DFT results

formula & space group & case & method & magnetization M [μB/atom] \\
\hline
trigonal VSSe & P3m1, no. 156 & same cell size and shape as HfSSe & HISS & 0.33 \\